Computed values

DD-r²SCANH run on cubic calcium metasilicate perovskite finished: Eg^dir − Eg (DD-r2SCANH) = 1.09 eV
DFT (r2SCAN) run on CuTi2Sb3 (P-4m2, no. 115) finished: ΔHf = -0.33 eV per atom
DFT (r2SCAN) run on TlPt4As4P2 (Cc, no. 9) finished: average volume per atom = 18.7 Å³ per atom
DD-r²SCANH with spin-orbit coupling run on K2ZnO2 (Ibam) finished: calculated band-gap energy = 5.40 eV
DFT (r2SCAN) run on GaAgHf (P-6m2, no. 187) finished: ρ_calc = 11.06 g/cm^3, E_coh = 4.29 eV per atom, DOS at EF = 0.46 per eV per atom
DFT (r2SCAN) run on TlNi2Tb5 (I4/mcm, no. 140) finished: ρ_calc = 9.42 g/cm^3, decomposition energy (negative if stable) = 27 meV/atom, DOS at EF = 0.96 per eV per atom
hybrid DFT (HSE06) run on Al6C3N2 (R-3m, no. 166) finished: total magnetic moment per atom = 0.00 μB per atom
DFT (r2SCAN) run on GaRb3As2 (Ibam, no. 72) finished: total magnetic moment per atom = 0.00 μB per atom
DFT (r2SCAN) run on W2Tb2Si2C (C2/m, no. 12) finished: ρ_calc = 9.08 g/cm^3, decomposition energy (negative if stable) = 283 meV/atom, DOS at EF = 0.43 per eV per atom
DFT (r2SCAN) run on TiMg2O3 (P63/mmc, no. 194) finished: K0 = 195 GPa
r²SCAN+rVV10 run on GaTc2W (Fm-3m, no. 225) finished: ΔHf = -0.18 eV per atom
DFT (r2SCAN) run on FeCu3Se4 (P-43m, no. 215) finished: ΔHf = -0.29 eV per atom
DFT (PBE) run on Ga2Ni4CsSe2 (001) (P4/mmm, no. 123), different cut, spin-unpolarized finished: surface energy γ = 0.48 J/m2
vdW-DF-cx run on Zr3ICl2 (C2/m, no. 12) finished: ΔHf = -1.19 eV per atom
r²SCAN+rVV10 run on LuHSe (P4/nmm, no. 129) finished: average volume per atom = 15.6 Å³ per atom
DFT (r2SCAN) run on Ag2Sb2O7 (R-3m, no. 166) finished: largest local moment = 0.67 Bohr magnetons, μ_0M_s = 0.00 T, unsigned degree of spin polarisation at EF = 0.0 %
VASP (PBEsol with hybrid band edges) run on CuI with O impurities at 10^16 cm⁻³, grown at 350 °C under conditions corresponding to 0.7 on a scale from anion-poor (0) to anion-rich (1) finished: log10 p (cm^-3) = 19.07, acceptor ionization energy EA = 0.391 eV, log₁₀(compensating charge density/cm⁻³) = 18.17, log10 of the solubility limit in cm⁻³ = 19.52, supersaturation Δμ = -0.557 eV
r²SCAN+rVV10 run on AlLaF6 (11-20) (R-3, no. 148) finished: surface energy γ = 0.59 J/m2
a learned potential, on a structure that the potential relaxed and DFT didn't run on Ni4W2Cs3As6 (I4/mmm, no. 139) finished: MLIP-relaxed volume (no DFT relaxation) = 22.52 Å³ per atom, E_f (MLIP energy and geometry, not DFT-relaxed) = -0.332 eV per atom, MLIP energy above competing phases (MLIP-relaxed structure, no DFT relaxation) = 67 meV/atom
DFT (r2SCAN) run on ZrBa3O5 (P4/mmm, no. 123), O(i) center finished: binding energy for single-O insertion = 0.41 eV, V(host + one O atom) − V(host) = 8.8 Å3, total magnetic moment of the cell with one extra O atom relative to the pristine cell = 0.00 Bohr magnetons
DFT (r2SCAN) run on B2 CuSc (111) (Pm-3m, no. 221) finished: surface energy γ = 1.55 J/m2
HSE06+D3 run on CuBe2AlTe4 (I-4) finished: calculated minimum direct band gap = 2.30 eV, ρ_calc = 5.44 g/cm^3, decomposition energy (negative if stable) = 12 meV/atom
VASP (PBE) run on dilute solid solution of bismuth in silver held at 415 °C and −0.5 GPa (remark: positive pressure is hydrostatic tension) finished: solute–vacancy exchange barrier = 0.359 eV, jump-rate prefactor = 1.73 THz, Q (impurity diffusion) = 1.23 eV, log10 of the impurity diffusion coefficient in cm² s⁻¹ = -11.03
r²SCAN+rVV10 run on Ag4Ba3S5 (P-1, no. 2) finished: total magnetic moment per atom = 0.00 μB per atom